[hybrid DFT (HSE06)] Li6PaO6 (R-3m): theoretical bandgap E_g for a single spin orientation = 5.66 eV
[DFT (r2SCAN)] BaCu4As3 (P4/mmm): E_form = -0.39 eV atom⁻¹
[DFT (r2SCAN)] half-Heusler YPdSb: bulk modulus divided by modulus of rigidity = 2.01, longitudinal acoustic velocity = 4.63 km s⁻¹, transverse sound velocity = 2.53 km s⁻¹, Debye-averaged speed of sound = 2.83 km s⁻¹, Debye characteristic temperature = 293 K, minimum lattice thermal conductivity = 0.65 W/mK
[r2SCAN+U+rVV10] C3H4FeO5 (Pc): nearest-neighbour H–O distance = 0.97 Å, nearest-neighbour H–C distance = 1.09 Å, nearest-neighbour C–O distance = 1.24 Å, nearest-neighbour Fe–O distance = 2.10 Å
[DFT (r2SCAN)] Sc5MgIr6 (Immm): plasma energy ħω_p = 5.05 eV, root mean square (RMS) electron velocity on the Fermi surface = 7.91 ×10⁵ m/s, figure of merit ρ_0λ = 16.4 ×10⁻¹⁶ Ω m², lowest plasma frequency ω_p = 4.78 eV, maximum plasma energy ħω_p = 5.36 eV, electrical resistivity times electron mean free path (ρ·λ) for transport along the best axis = 14.8 ×10⁻¹⁶ Ω m²
[DFT (r2SCAN)] LaMnB4 (Pbam): E_form = -0.45 eV atom⁻¹
[DFT (r2SCAN)] Ca2AlNbO6 (I4/m): average Bader volume of Ca = 11.6 Å3, average Bader volume of Al = 3.1 Å3, average Bader volume of Nb = 8.5 Å3, average Bader volume of O = 12.7 Å3
[DFT (r2SCAN)] Ru4PdGa5 (P4/mmm): ε_2^inter(3 eV) = 11, ε_2^inter(5 eV) = 5.9
[DFT (r2SCAN)] Lu4Ir7Ge6 (Im-3m): theoretical energy gap = 0.00 eV
[hybrid DFT (HSE06)] Zn3MnS4 (Pmn21): theoretical min. direct gap = 3.41 eV
[r2SCAN shifted to the HSE06 gap] FrRu(SO4)2 (C2/m): static refractive index n(0) = 1.75, high-frequency dielectric constant ε_∞ = 3.06, n at 589 nm = 1.79, long-wavelength refractive-index anisotropy = 0.113, refractive-index anisotropy at 589 nm = 0.161, direct-transition absorption onset at α = 1 × 10⁴ cm⁻¹ = 2.81 eV
[DFT (r2SCAN)] Sr6Ru3O14 (P3): average Sr Bader charge = 1.62 e, average Ru Bader charge = 1.97 e, average O Bader charge = -1.12 e
[DFT (r2SCAN)] ordered LaPd2In0.5Ga1.5 (P-4m2): indium 5s occupation number per atom = 1.1, occupied In 5s band centre relative to E_F = -5.78 eV, indium 5p occupation number per atom = 2.0, occupied In 5p band centre relative to E_F = -2.79 eV, gallium 4s occupation number per atom = 1.2, occupied Ga 4s band centre relative to E_F = -6.56 eV
[r2SCAN+rVV10 shifted to the HSE06 gap] TlGa2Cl8 (C2/m): theoretical excess of the optical onset over the energy gap = 0.05 eV, direct-transition absorption onset at α = 10 × 10⁴ cm⁻¹ = 0.96 eV, linear absorption coefficient (direct transitions, 589 nm) = 0.30 per μm, ideal solar conversion efficiency of a 0.5 micron thick PV cell without phonon-assisted absorption = 12.6 %
[r2SCAN+SOC] KTlBr2 (P4/mmm): r2SCAN E_g w/ SOC = 2.33 eV
[r2SCAN+rVV10] RbGeSbBr6 (P312): m_e* in the ab plane = 0.68 m0, m_e* along c = 1.5 m0
[r2SCAN+rVV10] Cs3HgCd2Br9 (P-3m1): E_form = -1.37 eV atom⁻¹
[DFT (r2SCAN)] La2Mg4PdCu (Amm2): copper 3d occupation number per atom = 9.8, occupied Cu 3d band centre relative to E_F = -3.25 eV
[r2SCAN+U+rVV10 shifted to the HSE06 gap] Ca3MnBr8 (R-3m): direct-transition absorption onset at α = 1 × 10⁴ cm⁻¹ = 5.24 eV, theoretical excess of the optical onset over the energy gap = 0.48 eV, direct-transition absorption onset at α = 10 × 10⁴ cm⁻¹ = 5.96 eV, linear absorption coefficient (direct transitions, 589 nm) = 0.00 per μm, ideal solar conversion efficiency of a 0.5 micron thick PV cell without phonon-assisted absorption = 0.0 %
[hybrid DFT (HSE06)] NaCrSe2 (R-3m): theoretical min. direct gap = 2.07 eV
[DFT (r2SCAN)] Pd12Cu3Zn (P4/mmm): magnetic moment = 0.00 μB per atom
[DFT (r2SCAN)] Ca2GeN (Cmcm): plasma energy ħω_p = 3.93 eV, root mean square (RMS) electron velocity on the Fermi surface = 7.11 ×10⁵ m/s, figure of merit ρ_0λ = 27.1 ×10⁻¹⁶ Ω m², lowest plasma frequency ω_p = 0.56 eV, maximum plasma energy ħω_p = 6.10 eV, electrical resistivity times electron mean free path (ρ·λ) for transport along the best axis = 12.8 ×10⁻¹⁶ Ω m²
[DFT (r2SCAN)] La2Rh3Sn5 (Cmc21): N(E_F) = 0.52 per eV per atom
[r2SCAN+rVV10] C4H10ClNO (P-1): K_0 = 14 GPa
[DFT (r2SCAN)] BaMn2Ge2 (I4/mmm): plasma energy ħω_p = 0.88 eV, root mean square (RMS) electron velocity on the Fermi surface = 2.01 ×10⁵ m/s, figure of merit ρ_0λ = 136 ×10⁻¹⁶ Ω m², lowest plasma frequency ω_p = 0.76 eV, maximum plasma energy ħω_p = 0.93 eV, electrical resistivity times electron mean free path (ρ·λ) for transport along the best axis = 121 ×10⁻¹⁶ Ω m²
[DFT (r2SCAN)] CeZn (Pm-3m): average Ce Bader charge = 1.06 e, average Zn Bader charge = -1.06 e
[r2SCAN+rVV10] Na3Bi3PaSe8 (R-3m): Bi NQCC (absolute value) = 49.7 MHz, highest zero-field quadrupole resonance frequency of the Bi nuclei = 8.08 MHz
[r2SCAN+rVV10] CsAg2NbBr8 (P-1): nearest-neighbour Nb–Br distance = 2.50 Å, nearest-neighbour Ag–Br distance = 2.62 Å, nearest-neighbour Cs–Br distance = 3.65 Å
[DFT (r2SCAN)] NbVFe4 (F-43m): reflectance at 450 nm = 55 %, reflectance at 550 nm = 58 %, reflectance at 633 nm = 61 %, reflectance at 650 nm = 62 %
[r2SCAN+rVV10] C15H12CrN2O2S2 (P-1): electron effective mass at 2° from the c axis = 3.0 m0, electron mass 22° off the a-axis = 17 m0, effective electron mass at 18° to the [1−10] direction = 43 m0
[DFT (r2SCAN)] Ni2PdGe4 (R-3m) (remark: metallic, and in good metals electrons carry most of the heat): bulk modulus divided by modulus of rigidity = 2.54, longitudinal acoustic velocity = 5.09 km s⁻¹, transverse sound velocity = 2.58 km s⁻¹, Debye-averaged speed of sound = 2.89 km s⁻¹, Debye characteristic temperature = 348 K, minimum lattice thermal conductivity = 0.93 W/mK
[DFT (r2SCAN)] LaGa2Al2 (P4/nmm) (remark: metallic, and in good metals electrons carry most of the heat): bulk modulus divided by modulus of rigidity = 2.34, longitudinal acoustic velocity = 4.65 km s⁻¹, transverse sound velocity = 2.43 km s⁻¹, Debye-averaged speed of sound = 2.72 km s⁻¹, Debye characteristic temperature = 295 K, minimum lattice thermal conductivity = 0.70 W/mK